DFT results

GGA-PBE gives tetragonal LaLuAl2O6 (No. 121) (pressure: 3 GPa) a unit cell dimension a of 5.274 angstrom, a c of 7.552 angstrom, a density ρ of 7.332 g/cc, a mean nearest-neighbor separation of 1.998 angstrom, a shortest center-to-vertex distance in the O coordination polyhedron of 1.888 angstrom and a distance from O to its farthest first-shell neighbor of 1.912 angstrom. HSE predicts that rhombohedral ordered SnS1.75Te0.25 (No. 160) (under biaxial strain of +2% in the (0001) plane) has a theoretical direct gap Eg,dir of 1.001 eV. rSCAN predicts that Si5C4Ge (I-4) has a theoretical direct gap Eg,dir of 1.351 eV. r²SCAN gives BaMn3Fe4O12 (C2/m) a net magnetic moment μ of 0.18 μB per atom.